Computed values

Task: estimate the r2SCAN result for Sr₂Mn₂O₄Se (Pnma, orthorhombic).
Answer: volumetric mass density 4.64 g/cc, energy relative to competing phases -19 meV per atom and cohesive energy per atom 5.11 eV/atom

Task: estimate the r²SCAN+rVV10 result for C17H23 (P-3).
Answer: volumetric mass density 1.11 g/cc, energy relative to competing phases 27 meV per atom and cohesive energy per atom 4.78 eV/atom

Task: estimate the r2SCAN result for Ag5Cl (P-3m1).
Answer: volumetric mass density 8.78 g/cc, energy relative to competing phases 144 meV per atom, cohesive energy per atom 2.68 eV/atom and total DOS at the Fermi energy 0.22 per eV per atom

Task: estimate the r²SCANh result for Mg₁₁RuW₁₂O₄₈ (P2, monoclinic) (spin-unpolarized).
Answer: volumetric mass density 7.10 g/cc

Task: estimate the r2SCAN result for Sc₃ReC₄ (Immm, orthorhombic).
Answer: volumetric mass density 6.59 g/cc, energy relative to competing phases 82 meV per atom, cohesive energy per atom 6.79 eV/atom and total DOS at the Fermi energy 0.16 per eV per atom

Task: estimate the r2SCAN result for Zr3Ru2In2 (I4/mmm) (no spin).
Answer: volumetric mass density 8.43 g/cc, cohesive energy per atom 5.38 eV/atom and total DOS at the Fermi energy 0.388 per eV per atom

Q: What does r²SCAN+rVV10 give for Sr3AlO4F (P4/nmm)?
A: The volumetric mass density is 4.95 g/cc, the energy relative to competing phases is 28 meV per atom and the cohesive energy per atom is 5.80 eV/atom.

Q: What does r2SCAN give for ScCuSn (F4̄3m, cubic)?
A: The volumetric mass density is 6.34 g/cc, the energy relative to competing phases is -134 meV per atom, the cohesive energy per atom is 4.33 eV/atom and the total DOS at the Fermi energy is 0.14 per eV per atom.

Q: What does r²SCAN+rVV10 give for Hg₂AlBr₂Cl₃ (P2₁, monoclinic)?
A: The volumetric mass density is 4.97 g/cc, the energy relative to competing phases is 44 meV per atom and the cohesive energy per atom is 2.65 eV/atom.

Task: estimate the r²SCAN+rVV10 result for CuCo₄Pd₂Te₁₂ (C2/m, monoclinic).
Answer: volumetric mass density 8.00 g/cc, energy relative to competing phases 19 meV per atom, cohesive energy per atom 3.54 eV/atom and total DOS at the Fermi energy 0.34 per eV per atom

Task: estimate the r2SCAN result for HfTa₂MoRe₄ (I4/mmm, tetragonal).
Answer: volumetric mass density 17.71 g/cc, energy relative to competing phases 61 meV per atom, cohesive energy per atom 7.62 eV/atom and total DOS at the Fermi energy 0.24 per eV per atom

Q: What does rev-vdW-DF2 give for 1T-TiTe2 (P-3m1)?
A: The volumetric mass density is 6.32 g/cc, the energy relative to competing phases is -29 meV per atom and the total DOS at the Fermi energy is 0.51 per eV per atom.
In the lab, TiTe2 (P-3m1) shows a density of 6.34 g/cm³ (hexagonal).

Q: What does r2SCAN give for Ag₂MgSn₃Se₂S₆ (R3̄m, rhombohedral)?
A: The volumetric mass density is 4.90 g/cc, the energy relative to competing phases is -8 meV per atom and the cohesive energy per atom is 3.46 eV/atom.

Task: estimate the r2SCAN result for NiZr₂Te₄ (P3̄m1, trigonal) (spin-unpolarized).
Answer: volumetric mass density 5.98 g/cc, cohesive energy per atom 4.47 eV/atom and total DOS at the Fermi energy 0.174 per eV per atom

Task: estimate the HSEsol result for KCu₁₅Ga₁₆Te₃₂ (P1, triclinic) (spin-unpolarized).
Answer: volumetric mass density 5.92 g/cc

Q: What does r²SCAN+U give for pyrochlore Lu2V2O7 (Fd-3m)?
A: The volumetric mass density is 7.71 g/cc and the energy relative to competing phases is 35 meV per atom.

Q: What does r2SCAN give for Na₂Ba₇Si₂S₇ (P2₁/m, monoclinic)?
A: The volumetric mass density is 3.71 g/cc and the cohesive energy per atom is 4.44 eV/atom.

Task: estimate the r²SCAN+U result for GeW9O30 (P-1).
Answer: volumetric mass density 6.91 g/cc and energy relative to competing phases 74 meV per atom

Task: estimate the r2SCAN result for rock-salt LaAs (Fm-3m).
Answer: volumetric mass density 5.96 g/cc, energy relative to competing phases -270 meV per atom, cohesive energy per atom 5.24 eV/atom and total DOS at the Fermi energy 0.00 per eV per atom
As measured, it has a cohesive energy of 1039 kJ/mol (heats of formation).

Q: What does r2SCAN give for AgMnSn6O16 (Pmmm)?
A: The volumetric mass density is 6.66 g/cc, the energy relative to competing phases is 102 meV per atom, the cohesive energy per atom is 4.53 eV/atom and the total DOS at the Fermi energy is 0.11 per eV per atom.

Task: estimate the r2SCAN result for NaNb₂O₄ (Pmmn, orthorhombic).
Answer: volumetric mass density 4.99 g/cc, energy relative to competing phases 74 meV per atom, cohesive energy per atom 6.18 eV/atom and total DOS at the Fermi energy 0.13 per eV per atom

Q: What does r²SCAN+rVV10 give for Pb3CdI8 (P3m1)?
A: The volumetric mass density is 5.75 g/cc, the energy relative to competing phases is 50 meV per atom and the cohesive energy per atom is 2.53 eV/atom.

Q: What does r²SCAN+rVV10 give for ScZr₃Si₄Te₄ (P4mm, tetragonal)?
A: The volumetric mass density is 5.84 g/cc, the energy relative to competing phases is 61 meV per atom, the cohesive energy per atom is 5.18 eV/atom and the total DOS at the Fermi energy is 0.27 per eV per atom.

Q: What does HSEsol give for SrCu₁₆Be₇SnSi₇Te₃₂ (P4̄2m, tetragonal)?
A: The volumetric mass density is 5.70 g/cc and the energy relative to competing phases is 36 meV per atom.

Task: estimate the r2SCAN result for YZr2TaSnC3 (P63mc).
Answer: volumetric mass density 8.07 g/cc, cohesive energy per atom 7.02 eV/atom and total DOS at the Fermi energy 0.287 per eV per atom

Task: estimate the r2SCAN result for BaMgTaN₃ (Cmcm, orthorhombic).
Answer: volumetric mass density 7.26 g/cc and cohesive energy per atom 5.65 eV/atom

Task: estimate the r²SCAN+rVV10 result for Zn3Al2Sn3As8 (I-43m).
Answer: volumetric mass density 5.11 g/cc, energy relative to competing phases 46 meV per atom and cohesive energy per atom 3.26 eV/atom

Q: What does r²SCAN+rVV10 give for NaGeSi₂As₃ (C2/m, monoclinic)?
A: The volumetric mass density is 3.84 g/cc, the energy relative to competing phases is 19 meV per atom and the cohesive energy per atom is 3.65 eV/atom.

Q: What does r2SCAN give for Ni₂PtRhO₈ (P2/m, monoclinic)?
A: The volumetric mass density is 7.85 g/cc, the energy relative to competing phases is 55 meV per atom, the cohesive energy per atom is 4.39 eV/atom and the total DOS at the Fermi energy is 0.40 per eV per atom.

Task: estimate the r2SCAN result for CsAlS₂ (C2/c, monoclinic).
Answer: volumetric mass density 2.97 g/cc, energy relative to competing phases -80 meV per atom and cohesive energy per atom 4.10 eV/atom

Q: What does PBEsol give for PbCu₂O₂ (C2/c, monoclinic)?
A: The volumetric mass density is 8.34 g/cc and the energy relative to competing phases is 2 meV per atom.

Q: What does r²SCAN+U give for BaMn₆O₁₂ (C2/m, monoclinic)?
A: The volumetric mass density is 5.17 g/cc and the energy relative to competing phases is -4 meV per atom.